First-principles data

| formula | space group | method | result |
|---|---|---|---|
| Ni<sub>20</sub>V<sub>3</sub>B<sub>6</sub> | Fm-3m | r²SCAN | log-log slope of magnetic moment versus volume 16.2; bulk modulus 255 GPa |
| PtNi<sub>5</sub> | Cm | HSE06 | calculated electronic band gap 0.0 eV |
| BiNaK<sub>2</sub>Br<sub>6</sub> | P2<sub>1</sub>/c | r²SCAN+rVV10 | average volume per atom 33 A^3/atom |
| C<sub>18</sub>H<sub>26</sub>CuN<sub>4</sub>O<sub>4</sub>S<sub>2</sub> | P-1 | r²SCAN+rVV10 | E<sub>VBM</sub> − E<sub>VBM</sub>(opposite spin) 0.25 eV; CBM offset between the two spin channels 1.02 eV |